DFT results

optB88-vdW//rev-vdW-DF2 predicts that *IrF2 → *IrF + *F over Ir(100) (remark: the same calculation in rev-vdW-DF2 missed its lab check) has a barrier height from the adsorbed reactant to the transition state of 0.12 eV.

r2SCAN+rVV10//rev-vdW-DF2 gives the reaction CH3OH* → CH2OH* + H* on Ru(0001) precovered with 5.9 C2H5 per nm² (1.02 nm² cell) (remark: the same calculation in rev-vdW-DF2 missed its lab check on clean surfaces' barriers; the barrier may be too high, as the path starts above the reactants' lowest state) a barrier height from the adsorbed reactant to the transition state of 1.17 eV, a transition-state energy relative to the separately adsorbed products of 1.07 eV and an ETS relative to the gas-phase reactant of 0.77 eV.

RPBE//rev-vdW-DF2 predicts that HCOOH* → HCOO* + H* on Rh(211) at an hfac precoverage of 1.7 nm⁻² (1.78 nm² cell, hfac: hexafluoroacetylacetonate) (remark: the layer has a lower arrangement that the search missed; the search may have missed a lower arrangement of the layer) has a barrier height from the adsorbed reactant to the transition state of 0.72 eV and a transition-state energy relative to the separately adsorbed products of 1.49 eV.

r2SCAN+rVV10//rev-vdW-DF2 predicts that the surface step Al(acac)(CH3)* → Al(CH3)* + acac* on the molybdenum (111) surface (acac: acetylacetonate) (remark: the same calculation in rev-vdW-DF2 missed its lab check) has a barrier height from the adsorbed reactant to the transition state of 1.86 eV.